r²SCAN predicts that a Ga atom (bonded to 5 O; 3.51 Å from the defect) at interstitial H (charge -1; as a hydroxyl; nearest metals Ga at 2.4 Å, In at 2.5 Å, In at 2.8 Å, In at 3.2 Å and Zn at 3.3 Å) in amorphous InGaZnO₄ cooled from the melt at 3 K/ps (remark: not checked against measurements; a learned potential made the glass; it may ionize in a larger cell; metals trap two of the electrons, and in HSE06 such forms are almost never as stable as charge +1; includes a lasting rearrangement of the glass; without the cell's charged background, about 0.2 eV higher per unit of positive charge; with the core hole its sign may differ) has an initial-state Ga 1s binding-energy shift (relative to its element's mean in the defect-free film) of -0.07 eV and an initial-state Ga 1s binding-energy shift (relative to the same atom without the defect) of 0.05 eV.